First-principles data

[PBEsol+DMFT] Sc3TiSn2N2 in P3m1, trigonal: largest screened d-shell local moment in the paramagnetic phase = 0.162 Bohr magnetons, largest instantaneous d-shell moment m_inst = 1.575 Bohr magnetons, ratio of the quasiparticle effective mass to the band mass = 1.099
[hybrid DFT (HSE06)] Nb4Ta3Mo2 in P-3m1, trigonal, pressure: 8 GPa: V/N = 16.6 Å³/atom
[DFT (LDA)] Ca2OF2 in P-3m1, trigonal: lowest optical-branch frequency at the BZ center (negative for an imaginary mode) = 164.8 cm-1, orientationally averaged electronic relative permittivity ε_r,∞ = 2.950, directionally averaged long-wavelength refractive index = 1.718, birefringence (n_e − n_o) = -0.062
[rev-vdW-DF2] arsenic pentaselenide in C2/m, monoclinic: DOS within ~0.2 eV of E_F = 0.067 states/eV per atom
[hybrid DFT (HSE06)] Mn2GeSe4 in I-42m, tetragonal, -2.4% [001] uniaxial strain, lateral dimensions fixed: electron effective mass m* = 0.58 m_e
[mBEEF] CaAuAs in P4/nmm: V/N = 21.9 Å³/atom
[PBEsol+DMFT] BaCaMnO4 in I4mm, tetragonal: largest screened d-shell local moment in the paramagnetic phase = 2.928 Bohr magnetons, largest instantaneous d-shell moment m_inst = 3.134 Bohr magnetons
[DFT (PBEsol)] Rh5RuAl6 in Cmmm, orthorhombic: lowest optical-branch frequency at the BZ center (negative for an imaginary mode) = 139.7 cm-1
[DFT (PBEsol)] PtNiCu3Al5 in P4mm, tetragonal: DOS within ~0.2 eV of E_F = 0.228 states/eV per atom, elastic constant C11 = 181.1 GPa, elastic constant C12 = 118.1 GPa, elastic constant C13 = 146.8 GPa, elastic constant C44 = 104.6 GPa
[DD-r²SCANH] C6H8N3O5Re in P-1, triclinic, pressure: 2 GPa: computed energy band gap = 5.58 eV
[DFT (r2SCAN)] ordered AuTe0.25Se0.25S1.5 in P1, triclinic, with the lattice vectors of Ag4TeSeS6: median optical transition energy = 3.879 eV
[DFT (PBEsol)] ScHf2Fe9 in R-3m, rhombohedral: computed energy band gap = 0.00 eV
[SOGGA] TlPtBiO6 in P312, trigonal, +1.6% biaxial strain parallel to (10-10): DOS within ~0.2 eV of E_F = 0.200 states/eV per atom, strain energy per atom = 3.295 meV/atom, direction-averaged in-plane stress σ_ip (positive for tension) = 2.717 GPa
[r²SCAN+D3(BJ)-ATM] C6H6IP in P21/m, at 1 GPa: V/N = 12.2 Å³/atom
[DFT (PBEsol)] PtIn2SnO6 in R3: DOS within ~0.2 eV of E_F = 0.180 states/eV per atom
[DFT (r2SCAN)] Hf2V3Rh in R-3m, rhombohedral, +1% biaxial strain parallel to (0001): lattice strain Δd/d_0 of the (0001) planes = -0.993 %
[DFT (r2SCAN)] rock-salt SrO in Fm-3m, +2% biaxial strain in the (110) plane: hole effective mass (harmonic mean over directions) = 0.961 m_e, strain energy per atom = 7.634 meV/atom, direction-averaged in-plane stress σ_ip (positive for tension) = 3.625 GPa
[SevenNet-l3i5 (machine-learned potential)] Sr4N2HBr in R-3m (remark: without LO-TO splitting): highest Γ-point phonon frequency = 626 cm-1
[DFT (PBEsol)] BaPd2O3 in Cmmm, on the lattice of BaCu2O3: average nearest-neighbor distance = 2.065 angstrom, average nearest-neighbor distance at the 4-coordinate Pd site = 1.964 angstrom
[SevenNet-l3i5 (machine-learned potential)] MgCu2SnTe4 in Amm2, orthorhombic (remark: without LO-TO splitting): highest Γ-point phonon frequency = 241 cm-1
[DFT (PBEsol)] ordered CdS0.2Se0.2Te0.6 in R3m, rhombohedral: V/N = 31.1 Å³/atom
[TM] Rh5Co7 in P3m1, trigonal: computed energy band gap = 0.00 eV
[HISS] niobium tetrafluoride in I4/mmm, tetragonal, +3% biaxial strain parallel to (001), zero out-of-plane strain: DOS within ~0.2 eV of E_F = 0.305 states/eV per atom
[rev-vdW-DF2] UPt2In in I4/mmm, tetragonal, +3% biaxial strain parallel to (001), zero out-of-plane strain: DOS within ~0.4 eV of E_F = 1.654 states/eV per atom, highest spin moment of any atom = 1.705 Bohr magnetons